DFT results

According to r²SCAN + T-matrix and Boltzmann transport, Na on C's site in 3C-SiC in F-43m (charge +2, 1 unpaired electron, Na relaxed off the site, no free-carrier scattering, 1e20 defects/cm³) (remark: this method missed its lab check on dopants that give free carriers; leaves out scattering by the defect's spin or reorientation; rough, as an atom is too loosely held to be harmonic) has an average phonon-defect relaxation rate 1/τ at 2 THz, mass mismatch only of 0.010 ns⁻¹, an average phonon-defect relaxation rate 1/τ at 3 THz, mass mismatch only of 0.055 ns⁻¹, an average phonon-defect relaxation rate 1/τ at 4 THz, mass mismatch only of 0.19 ns⁻¹, an average phonon-defect relaxation rate 1/τ at 6 THz, mass mismatch only of 1.3 ns⁻¹, an average phonon-defect relaxation rate 1/τ at 8 THz, mass mismatch only of 6.8 ns⁻¹ and an average phonon-defect relaxation rate 1/τ at 12 THz, mass mismatch only of 6.2 ns⁻¹.
At the r²SCAN+rVV10//rev-vdW-DF2 level, the reaction Ni(CH2CHCH2)2(g) → Ni(s) + 7/2 C(s) + 5/2 CH4(g) (remark: this method missed its lab check, putting depositions too far uphill) shows a ZPE-uncorrected reaction energy (electronic energies only) of -4.01 eV, a reaction free energy ΔG(T = 200 °C, p_i = 1 bar for each gas) of -4.77 eV, a reaction free energy ΔG(T = 300 °C, p_i = 1 bar for each gas) of -4.92 eV and a reaction free energy ΔG(T = 400 °C, p_i = 1 bar for each gas) of -5.06 eV.
At the PBEsol on HSE06 geometries level, a substitutional Ir impurity at the Al site (IrAl) in sapphire (Al2O3) (charge -3, spin 1/2, about C1 symmetry, nucleus: O with 3 Al at 1.80 to 1.87 Å and 1 Ir at 2.25 Å, 2.25 Å from the atom with the most spin) (remark: this charge is never the stable one) shows a ¹⁷O isotropic hyperfine coupling constant of -78.9 MHz, an anisotropic ¹⁷O hyperfine coupling constant b (A∥ = a + 2b) of -17.1 MHz and a Voronoi spin population of the atom of 0.107 electrons.
According to rev-vdW-DF2, SiH2I2 adsorbed on Si-terminated MnP-type RhSi(011) (axes b < a < c) precovered with 4.4 PF3 per nm² (slab cell with a surface area of 1.58 nm²) (remark: this method missed its lab check on clean surfaces) has an E_ads (negative if bound) of -0.36 eV.